{"compound": "sulfur replacing aluminum at a Σ9 (221)/[1-10] symmetrical tilt grain boundary in NiAl with the CsCl structure", "system": "solute coverage 1.35 atoms/nm²", "method": "r²SCAN", "remark": "a lower structure may exist", "nearest-neighbor S-Ni distance (shortest) [Å]": 2.24, "nearest-neighbor S-Al distance (shortest) [Å]": 2.43, "Bader charge q_B of the S impurity [e]": -1.06, "additional expansion perpendicular to the boundary plane vs. the clean boundary [Å]": -0.05}